Simulation summary

aqueous protolytic equilibrium [Y(HO2)(H2O)6]²⁺ ⇄ [Y(HO2)(OH)(H2O)5]⁺ + H⁺, ligand, in any protonation state: peroxide
functional: DLPNO-CCSD(T)/CBS//B3LYP-D4 plus ωB97M-V/SMD solvation with no outer waters and a literature proton hydration energy
remark: the same calculation in ωB97M-V/SMD missed its lab check; the method's mean absolute error on like measurements is 4.4 log units
acid ionization constant (pK_a) at 25 °C: 10.1

aqueous-phase conversion of [YF2(H2O)6]⁺ to [YF2(OH)(H2O)4] with release of H2O and H⁺
functional: r2SCAN-D4/SMD//B3LYP-D4 with no outer waters and a literature proton hydration energy
remark: the same calculation in ωB97M-V/SMD missed its lab check; the method's mean absolute error on like measurements is 4.0 log units
acid ionization constant (pK_a) at 25 °C: 11.6

acid dissociation [Fe(OH)3(H2O)3] ⇌ [Fe(OH)4]⁻ + H⁺ + 2 H2O in water
functional: ωB97M-V/C-PCM//B3LYP-D4 with no outer waters and a literature proton hydration energy
remark: the same calculation in ωB97M-V/SMD missed its lab check
acid ionization constant (pK_a) at 25 °C: 0.1

aqueous equilibrium [Ti(H2O)7]⁴⁺ ⇌ [Ti(OH)(H2O)5]³⁺ + H2O + H⁺
functional: DLPNO-CCSD(T)/CBS//B3LYP-D4 plus ωB97M-V/SMD solvation with no outer waters and a literature proton hydration energy
remark: the same calculation in ωB97M-V/SMD missed its lab check; the method's mean absolute error on like measurements is 4.4 log units
acid ionization constant (pK_a) at 25 °C: -29.6

aqueous protolytic equilibrium [Fe(C2H3O2)(H2O)5]²⁺ ⇄ [Fe(C2H3O2)(OH)(H2O)4]⁺ + H⁺, ligand, in any protonation state: acetate
functional: ωB97M-V/C-PCM//B3LYP-D4 with no outer waters and a literature proton hydration energy
remark: the same calculation in ωB97M-V/SMD missed its lab check
acid ionization constant (pK_a) at 25 °C: -8.1

aqueous-phase deprotonation step [CoF3(H2O)3] → [CoF3(OH)(H2O)2]⁻ + H⁺
functional: DLPNO-CCSD(T)/CBS//B3LYP-D4 plus ωB97M-V/SMD solvation with no outer waters and a literature proton hydration energy
remark: the same calculation in ωB97M-V/SMD missed its lab check; the method's mean absolute error on like measurements is 4.4 log units; a species may have a lower form
acid ionization constant (pK_a) at 25 °C: 7.3

aqueous deprotonation reaction [Zn(C2H4NO2)(H2O)4]⁺ → [Zn(C2H4NO2)(OH)(H2O)3] + H⁺, ligand, in any protonation state: glycinate
functional: ωB97M-V/SMD//B3LYP-D4 with 12 explicit outer waters
remark: this method missed its lab check; the method's mean absolute error on like measurements is 1.6 log units
acid ionization constant (pK_a) at 25 °C: 9.3
standard free energy of reaction (ΔG°_r, 25 °C): 52.9 kJ/mol

the aqueous equilibrium [As(H2PO4)(OH)2] ⇌ [As(HPO4)(OH)2]⁻ + H⁺, ligand, in any protonation state: phosphate
functional: PBE0-D3(BJ)/SMD//B3LYP-D4 with 12 explicit outer waters
remark: the same calculation in ωB97M-V/SMD missed its lab check; the method's mean absolute error on like measurements is 2.2 log units
acid ionization constant (pK_a) at 25 °C: -0.1